Calculated properties

B3LYP-D4/C-PCM gives the second transition state in the aqueous oxidation of the Si-Si bond of Si(SiH3)F2-SiH3 (a cluster model of silicon) by H2O2 (1 further explicit water, etchant at 1 mol/L, multistep oxidation; at this point: H transfer) a Si-Si bond distance (bond to the leaving group) of 2.354 Å and a magnitude of the imaginary wavenumber of 370 cm-1.

B3LYP-D4/C-PCM predicts that the intermediate in the aqueous cleavage of the Si-Si bond of Si(OH)3-SiH2F (a cluster model of silicon) by F⁻ (3 further explicit waters, etchant at 1 mol/L, associative path; at this point: adduct) has a Si-Si bond distance (bond to the leaving group) of 2.341 Å, a new-bond length d(Si–F) of 1.812 Å and a ∠(new ligand–central atom–leaving group) of 80 degrees.

B3LYP-D4/C-PCM predicts that the intermediate in the aqueous oxidation of the Si-Si bond of SiF3-SiH2SiH3 (a cluster model of silicon) by peracetic acid (3 further explicit waters, etchant at 1 mol/L, multistep oxidation; at this point: adduct) has a Si-Si bond distance (bond to the leaving group) of 2.362 Å, a new-bond length d(Si–O) of 1.810 Å and a ∠(new ligand–central atom–leaving group) of 85 degrees.

B3LYP-D4/C-PCM predicts that the third intermediate in the aqueous cleavage of the Si-Si bond of SiF3-SiF3 (a cluster model of silicon) by water (3 further explicit waters, in pure water, associative path; at this point: with the bond broken and a new group on the center) has a Si-Si bond distance (bond to the leaving group) of 4.527 Å, a new-bond length d(Si–O) of 1.583 Å and a ∠(new ligand–central atom–leaving group) of 84 degrees.

B3LYP-D4/C-PCM gives the first TS in OH⁻-mediated Si-Si bond cleavage of the silicon cluster SiH(SiH3)2-SiH3 in water (6 further explicit waters, etchant at 1 mol/L, associative path; at this point: Si-O forms) a Si-Si bond distance (bond to the leaving group) of 2.411 Å, a magnitude of the imaginary wavenumber of 110 cm-1, an internuclear distance of the nascent Si–O bond of 2.240 Å and an angle between the incoming and leaving groups at the reaction center of 176 degrees.

B3LYP-D4/C-PCM gives transition state 3 for the OH⁻-mediated scission of the Si–Si bond in Si(OH)3–SiH2F (model cluster for Si) in water (3 further explicit waters, etchant at 1 mol/L, associative path; at this point: H transfer) a Si-Si bond distance (bond to the leaving group) of 4.034 Å and a magnitude of the imaginary wavenumber of 1105 cm-1.

B3LYP-D4/C-PCM predicts that the second transition state in the aqueous oxidation of the Si-Si bond of SiF2-Si on an edge of a ten-atom cage cut from silicon and capped with H, as on a (100) face (a cluster model of silicon) by H2O2 with NH3 (3 further explicit waters, etchant at 1 mol/L, its parts already together, multistep oxidation; at this point: Si-O forms, Si-Si breaks and O-O breaks) has a Si-Si bond distance (bond to the leaving group) of 2.483 Å and a magnitude of the imaginary wavenumber of 257 cm-1.

B3LYP-D4/C-PCM gives the second transition state in the aqueous cleavage of the Si-Si bond of Si(OH)3-SiF3 (a cluster model of silicon) by OH⁻ (3 further explicit waters, etchant at 1 mol/L, associative path; at this point: Si-Si breaks) a Si-Si bond distance (bond to the leaving group) of 2.854 Å and a magnitude of the imaginary wavenumber of 138 cm-1.